First-principles data

Al2GaScO6 (Cm), SL with (m, n) = (2, 2) / PBEsol / avg. distance from Ga to its 4 NNs: 1.895 Å / avg. distance from Sc to its 4 NNs: 2.028 Å